DFT results

Within r²SCAN, intermetallic V4MnFe3 in P4/mmm is found to have an average volume per atom of 13.0 Å3/atom.